Simulation summary

Compound, Case, Theory, Remark, Result
"yttrium interstitial in hydrogenated silicon nitride glass (SiN:H), 20 at.% hydrogen", "charge +2, mean over cells' lowest sites", DFT (r2SCAN), the glass is a bond-switching model; charge or spin leaves the guest in some cells, Bader charge on the Y atom 2.17 e; net spin magnetization 1 μ_B
fluorinated bixbyite Y2O3(111) at a coverage of 9.3 F atoms nm⁻², surface Y atom (bonded to 4 O and 2 F; 0.9 Å below the surface's top heavy atom), r²SCAN on r²SCAN+rVV10 geometries, one of several forms of this termination, "ground-state q_Bader(Y) 2.27 e; Bader atomic charge q(Y) in the core-hole final state, hole charge counted 2.60 e"
"gaseous tris(N,N'-diisopropylformamidinato)yttrium (Y(iPr-fmd)3)", "Y atom (bonded to 6 N and 3 C), isolated molecule", r²SCAN on r²SCAN+rVV10 geometries, -, "ground-state q_Bader(Y) 2.23 e; Bader atomic charge q(Y) in the core-hole final state, hole charge counted 2.47 e"